Calculated properties

Q: What does DFT-PBEsol give for the (110) surface plane of lautite (CuAsS) (5.3 Å slab)?
A: The surface energy γ is 0.5 J/m^2.

Task: estimate the DFT-r2SCAN result for the (110) surface of Ba2TbSbO6 [Fm-3m] (6.0 Å film) (remark: doubtful: it includes the strain energy of another functional's geometry).
Answer: surface energy γ 1.6 J/m^2

Task: estimate the DFT-PBEsol result for the Zr₃RhGa₅ (10-10) surface [P-62m, No. 189] (5.7 Å slab).
Answer: surface energy γ 1.8 J/m^2

Task: estimate the DFT-HSE06 result for the Co₂TlSe₂ (101) surface [I4/mmm, No. 139] (3.6 Å slab) (remark: doubtful: it includes the strain energy of another functional's geometry).
Answer: surface energy γ 0.4 J/m^2

Q: What does SevenNet-l3i5 (machine-learned potential) give for the (0001) surface of Zn4Al3 [P63/m] (6.9 Å film)?
A: The surface energy γ is 0.5 J/m^2.

Q: What does SevenNet-l3i5 (machine-learned potential) give for the Cd₂HgS₂Te (100) surface [I-4m2, No. 119] (10.8 Å slab)?
A: The surface energy γ is 0.2 J/m^2.

Q: What does WC give for the Li₄OBr₂ (100) surface [I4/mmm, No. 139] (9.7 Å slab) (remark: doubtful: it includes the strain energy of another functional's geometry)?
A: The surface energy γ is 0.4 J/m^2.

Task: estimate the r2SCAN+D3(BJ)-ATM result for the Ag₉Cu (110) surface [Pmmm, No. 47] (6.9 Å slab) (remark: doubtful: it includes the strain energy of another functional's geometry).
Answer: surface energy γ 1.1 J/m^2

Task: estimate the DFT-HSE06 result for the Zr₂O (001) surface [P4₂/mnm, No. 136] (8.1 Å slab) (remark: doubtful: it includes the strain energy of another functional's geometry).
Answer: surface energy γ 1.9 J/m^2

Task: estimate the HISS result for the ordered GeS₀.₅Te₀.₅ (010) surface [P2₁/m, No. 11] (10.0 Å slab) (remark: doubtful: it includes the strain energy of another functional's geometry).
Answer: surface energy γ 0.2 J/m^2

Q: What does DFT (LDA) give for the (100) surface of Cd5S3Se2 [Immm] (3.9 Å film) (remark: doubtful: it includes the strain energy of another functional's geometry)?
A: The surface energy γ is 0.5 J/m^2.

Task: estimate the SevenNet-0 (machine-learned potential) result for the Nb₂CuCS₂ (11-20) surface [P3m1, No. 156] (6.6 Å slab).
Answer: surface energy γ 1.0 J/m^2

Q: What does HSEsol+SOC give for the TaMo₅ (10-10) surface [P-3m1, No. 164] (7.7 Å slab) (remark: doubtful: it includes the strain energy of another functional's geometry)?
A: The surface energy γ is 3.6 J/m^2.

Q: What does HISS give for the scheelite LuPO₄ (001) surface (13.7 Å slab) (remark: doubtful: it includes the strain energy of another functional's geometry)?
A: The surface energy γ is 0.8 J/m^2.

Task: estimate the DFT-r2SCAN result for the orthorhombic YCrO₃ (001) surface (7.8 Å slab) (remark: not the ground state).
Answer: surface energy γ 1.8 J/m^2

Q: What does DFT-r2SCAN give for the (100) surface of CaPdBN [P4/nmm] (9.3 Å film)?
A: The surface energy γ is 1.3 J/m^2.

Q: What does DFT-PBEsol give for the Rh₄Ni₅ (100) surface [I4/mmm, No. 139] (11.6 Å slab)?
A: The surface energy γ is 2.8 J/m^2.

Q: What does DFT-HSE06 give for the Ca₂SnTe₃ (11-20) surface [P-3m1, No. 164] (4.5 Å slab)?
A: The surface energy γ is 0.3 J/m^2.

Q: What does DFT-r2SCAN give for the TiMn₂Ga₃ (100) surface [Cmmm, No. 65] (5.7 Å slab) (remark: doubtful)?
A: The surface energy γ is 1.4 J/m^2.

Q: What does DFT-PBEsol give for the Hf₂S₃ (010) surface [C2/m, No. 12] (15.9 Å slab)?
A: The surface energy γ is 0.8 J/m^2.

Task: estimate the DFT-HSE06 result for the NbCuSn (010) surface [Pnma, No. 62] (7.8 Å slab) (remark: doubtful: it includes the strain energy of another functional's geometry).
Answer: surface energy γ 1.7 J/m^2

Q: What does DFT-PBEsol give for the ordered InP₀.₅Sb₀.₅ (010) surface [P2₁/m, No. 11] (8.3 Å slab)?
A: The surface energy γ is 0.5 J/m^2.

Q: What does DFT-PBEsol give for the BaPtGa (100) surface [P4/nmm, No. 129] (11.6 Å slab)?
A: The surface energy γ is 0.7 J/m^2.

Q: What does HISS give for the RhPdAs (100) surface [P4/nmm, No. 129] (3.9 Å slab) (remark: doubtful: it includes the strain energy of another functional's geometry)?
A: The surface energy γ is 1.4 J/m^2.